Simulation summary

r²SCAN ΔSCF on r²SCAN+rVV10 geometries predicts that a surface Zn atom (bonded to 3 O, and to Cl of the adsorbate; 0.8 Å below the adsorbate-free surface's top heavy atom; one of 2 alike) beside reacted Cl2 (split into Cl (on Zn) and Cl (on O and Zn)) on bare a-InGaZnO4 (at a coverage of 0.86/nm²) (remark: its lab check passed, but had no case like this; one small patch, and a learned potential made the glass; other products may be lower) has a ΔE_B(Zn 2p3/2) relative to the substrate line of 0.84 eV, a ΔBE_initial(Zn 2p3/2) vs. substrate peak of 0.64 eV and a core-hole screening contribution to the Zn 2p3/2 BE shift relative to the substrate signal of 0.20 eV.
BEEF-vdW on rev-vdW-DF2 geometries predicts that an ordered monolayer of the silanetriol C12H12O3Si (O-H* + R-Si(OH)3 → O-Si(OH)2R* + H2O, R = biphenyl-4-yl) on α-cristobalite SiO2(101) with 4.9 single silanols per nm² (remark: not checked against measurements; the silanes aren't cross-linked; a small difference, which magnifies errors; at one density or more, includes a rearrangement of the surface) has a reaction energy per additional molecule as coverage goes from 2.45 to 4.90 nm⁻² (negative if favourable) of 0.1 eV.